Simulation summary

Task: estimate the r2SCAN meta-GGA result for BeZnSiGeAs₄ (C2).
Answer: average distance from Si to its 4 nearest neighbors 2.371 Å and average distance from Ge to its 4 nearest neighbors 2.434 Å

Q: What does HSE06 hybrid DFT give for Au₄Mg₂SiGeS₆Se₂ (Cm)?
A: The average distance from Si to its 4 nearest neighbors is 2.180 Å and the average distance from Ge to its 4 nearest neighbors is 2.269 Å.

Task: estimate the HSE06 hybrid DFT result for Mg₄Ge₂SnSiN₈ (C2).
Answer: average distance from Si to its 4 nearest neighbors 1.775 Å and average distance from Sn to its 4 nearest neighbors 2.027 Å

Q: What does r2SCAN meta-GGA give for Cu₄Co₂SiGeO₁₀ (Cm)?
A: The average distance from Si to its 4 nearest neighbors is 1.642 Å and the average distance from Ge to its 4 nearest neighbors is 1.761 Å.

Task: estimate the r2SCAN meta-GGA result for BeZnSi₂As₄ (C2).
Answer: average distance from Si to its 4 nearest neighbors 2.365 Å

Q: What does r2SCAN meta-GGA give for Sr₂Pd₂Si₃Ge₃ (C2)?
A: The average distance from Si to its 4 nearest neighbors is 2.540 Å and the average distance from Ge to its 4 nearest neighbors is 2.580 Å.

Task: estimate the r2SCAN+D3(BJ) result for SiS2 (P21/c).
Answer: average distance from Si to its 4 nearest neighbors 2.133 Å

Task: estimate the HSE06 hybrid DFT result for Na4MgSi2Se6 (C2).
Answer: average distance from Si to its 4 nearest neighbors 2.286 Å

Q: What does r2SCAN meta-GGA give for coesite (SiO2) (C2/c)?
A: The average distance from Si to its 4 nearest neighbors is 1.615 Å.

Task: estimate the HSE06+D3 result for SiGeS₂Se₂ (P2₁).
Answer: average distance from Si to its 4 nearest neighbors 2.201 Å and average distance from Ge to its 4 nearest neighbors 2.292 Å

Q: What does r2SCAN meta-GGA give for Ag₄SiGeS₆ (P2₁)?
A: The average distance from Si to its 4 nearest neighbors is 2.141 Å and the average distance from Ge to its 4 nearest neighbors is 2.228 Å.

Q: What does r2SCAN meta-GGA give for Zn₄SnSiGe₂P₈ (Cm)?
A: The average distance from Si to its 4 nearest neighbors is 2.321 Å and the average distance from Sn to its 4 nearest neighbors is 2.517 Å.

Task: estimate the r2SCAN meta-GGA result for Cd2Si2PAs3 (C2).
Answer: average distance from Si to its 4 nearest neighbors 2.338 Å

Q: What does r2SCAN meta-GGA give for ordered Si₀.₁₂₅Ge₀.₈₇₅ (Cm)?
A: The average distance from Si to its 4 nearest neighbors is 2.416 Å and the average distance from Ge to its 4 nearest neighbors is 2.445 Å.